Calculated properties

Li2ZnI4 (space group Cmmm) / r2SCAN / formation energy from the elements: -1.16 eV per atom